| Crystal | Space group | Theory | Strain-induced shift in HSE06 E_g at 1% in-plane tension [meV] |
|---|---|---|---|
| bismuth disulfide | C2/m, no. 12 | HSE06, on rev-vdW-DF2's cells | 32 |
| AlGeTe | R-3m, no. 166 | HSE06, on optB86b-vdW's cells | -286 |
| AsTeSe2 | P1, no. 1 | HSE06, on optB86b-vdW's cells | -19 |
| BiGeTe3 | P-31m | HSE06, on optB86b-vdW's cells | 15 |